{"formula": "hexagonal diamond elemental silicon", "sg": "No. 194", "case": "biaxial ε_∥ = +4.5%, (0001) plane", "xc": "rSCAN", "remark": "doubtful", "electron band mass [m₀]": 0.15, "measured": "unstrained Si (phase not stated): electron mass = 0.19 m_e (lowest value of the anisotropic mass)"}
{"formula": "LaScSi2O7", "sg": "No. 5", "case": "biaxial ε_∥ = +1.6%, (010) plane", "xc": "PBEsol", "electron band mass [m₀]": 2.19}
{"formula": "CsRbAl2Cl6", "sg": "No. 216", "xc": "r²SCAN", "electron band mass [m₀]": 0.41}
{"formula": "Ta3VO10", "sg": "No. 6", "case": "biaxial ε_∥ = +3%, (001) plane", "xc": "PBE", "remark": "doubtful", "electron band mass [m₀]": 3.83}
{"formula": "GaAlBAs3", "sg": "No. 156", "xc": "LDA", "electron band mass [m₀]": 0.12}
{"formula": "Ti3Pt2NiGe3", "sg": "No. 119", "xc": "PBE", "remark": "doubtful", "electron band mass [m₀]": 2.93}
{"formula": "BaSrZr2O6", "sg": "No. 225", "case": "pressure: 4 GPa", "xc": "vdW-DF", "electron band mass [m₀]": 0.49}
{"formula": "magnesium telluride", "sg": "No. 186", "case": "pressure: 4.5 GPa", "xc": "PBE", "electron band mass [m₀]": 0.18}
{"formula": "dirhodium trioxide", "sg": "No. 167", "case": "biaxial ε_∥ = +0.5%, (10-10) plane", "xc": "PBE", "remark": "doubtful", "electron band mass [m₀]": 2.63}
{"formula": "YGaAl4N6", "sg": "No. 8", "case": "at the lattice parameters of ScGaAl4N6", "xc": "PBE", "electron band mass [m₀]": 0.30}
{"formula": "MgZnSn2O6", "sg": "R3", "xc": "PBE", "electron band mass [m₀]": 0.22}
{"formula": "ScPb2NbO6", "sg": "Pmm2", "case": "+1.6% uniaxial strain along [010]", "xc": "PBEsol", "remark": "doubtful", "electron band mass [m₀]": 0.79}
{"formula": "CaSrTi2O6", "sg": "No. 123", "xc": "GLLB-SC", "electron band mass [m₀]": 0.74}
{"formula": "phosphorus(III) iodide", "sg": "No. 173", "xc": "rev-vdW-DF2", "electron band mass [m₀]": 0.77}
{"formula": "ordered AlP0.6As0.4", "sg": "No. 119", "xc": "rSCAN", "remark": "doubtful", "electron band mass [m₀]": 0.33}
{"formula": "CSi3O8", "sg": "Fmm2", "xc": "r²SCAN", "electron band mass [m₀]": 0.63}